First-principles data

When the Nd-Mg-Ni compound Nd₂MgNi₂ in P4/mbm, #127 is calculated with r²SCAN, the phonon-limited resistivity at 300 K is 54.0 μΩ cm.
When Er4Os7Ge6 in Im-3m is calculated with r²SCAN, the phonon-limited resistivity at 300 K is 109.7 μΩ cm.
We ran r²SCAN on AlHf₃C₂ MAX phase and found that its phonon-limited resistivity at 300 K is 20.3 μΩ cm.
As measured, Mo2C (hexagonal, P63/mmc) has a resistivity of 57 μΩ cm. We ran GGA-PBEsol on Mo2C in P-31m and found that its phonon-limited resistivity at 300 K is 41.1 μΩ cm.
We ran r²SCAN on the Ag-Al compound Ag₃Al₅ in Cm, #8 and found that its phonon-limited resistivity at 300 K is 7.1 μΩ cm.
When hafnium zinc tin antimonide (Hf₅ZnSnSb₂) in Cmcm, #63 is calculated with r²SCAN, the phonon-limited resistivity at 300 K is 35.1 μΩ cm.
When palladium telluride (Pd₃Te₄) in C2/m, #12 is calculated with r²SCAN, the phonon-limited resistivity at 300 K is 36.5 μΩ cm.
When the Sr-Cd-Ga compound SrCdGa in C2/m, #12 is calculated with r²SCAN, the phonon-limited resistivity at 300 K is 37.9 μΩ cm.